We ran PBEsol on ordered W₀.₅Mo₀.₅N (space group P3m1) (remark: without LO-TO splitting) and found that its highest zone-center phonon is 739 cm⁻¹.
We ran PET-MAD-S 1.6 (machine-learned potential) on LiCNS (space group P6₃mc) (remark: without LO-TO splitting) and found that its highest zone-center phonon is 2136 cm⁻¹.
When PtNi₃Ge₄ (space group Pmc2₁) is calculated with SevenNet-0 (machine-learned potential) (remark: without LO-TO splitting), the highest zone-center phonon is 239 cm⁻¹.
We ran r2SCAN on ZrTi3O8 (space group P2/m) (-1% biaxial strain in the (010) plane) (remark: without LO-TO splitting) and found that its highest zone-center phonon is 823 cm⁻¹.
When ordered Ga₀.₆Al₀.₄N (space group I-4m2) is calculated with PBE (remark: without LO-TO splitting), the highest zone-center phonon is 759 cm⁻¹.
When CaMg₂Sb₂ (space group P-3m1) (-1.2% isotropic strain within the (10-10) plane) is calculated with PBEsol (remark: without LO-TO splitting), the highest zone-center phonon is 248 cm⁻¹.
We ran optB88-vdW on YScAlN₃ (space group P3m1) (remark: without LO-TO splitting) and found that its highest zone-center phonon is 662 cm⁻¹.
When Ga₃LuO₆ (space group Cm) is calculated with PBE+D3 (remark: without LO-TO splitting), the highest zone-center phonon is 710 cm⁻¹.
We ran PET-OMat-S (machine-learned potential) on MgCd₃Zn₂S₆ (space group P3m1) (remark: without LO-TO splitting) and found that its highest zone-center phonon is 369 cm⁻¹.
We ran r2SCAN on Be₁₂Ni (space group I4/mmm) (remark: without LO-TO splitting) and found that its highest zone-center phonon is 896 cm⁻¹.
When Li₂TaNbO₆ (space group R3) is calculated with MACE-MPA-0 (machine-learned potential) (remark: without LO-TO splitting), the highest zone-center phonon is 877 cm⁻¹.
When NiCuAl (space group P3m1) is calculated with PET-OMat-S (machine-learned potential) (remark: without LO-TO splitting), the highest zone-center phonon is 337 cm⁻¹.